Crystal; Symmetry; Case; Functional; Remark; Highest zone-center phonon [cm⁻¹]
BaPtAu4; Cmmm; -; HISS; without LO-TO splitting; 171
VNi6In; P4/mmm; -; PET-OMat-S (machine-learned potential); without LO-TO splitting; 287
CuC2NH2Br; P-1; -; rVV10; without LO-TO splitting; 3109
InAsO4; Cmmm; -; DFT-LDA; without LO-TO splitting; 774
Au5Al3; Cmmm; -; PET-OMat-S (machine-learned potential); "doubtful: it relaxed to a cell whose proportions differ from the given one's by over 8%; without LO-TO splitting"; 276
SrAg2S2; P-3m1; -; r2SCAN meta-GGA; without LO-TO splitting; 259
Ti2MoGa2; C2/m; -; PET-MAD-S 1.6 (machine-learned potential); without LO-TO splitting; 279
Cd3Zn2Se4Te; Cm; at 2 GPa; HSE06 hybrid DFT; without LO-TO splitting; 223